## In2Ga3Al2P7 (space group R3m)
PBEsol results
remark: doubtful
static dielectric constant κ: 12.5